First-principles data

Crystal, Symmetry, System, Functional, Remark, Result
La3GeN2, "I4/mmm, #139", -, WC, -, density of states within about 0.2 eV of the Fermi level 0.677 states/eV per atom
SrCa3Pt2Pd, "R-3m, #166", "ordered, space group R-3m, 50% unlike pairs", r²SCAN+SOC, doubtful: it includes the strain energy of another functional's geometry, formation energy -0.76 eV/atom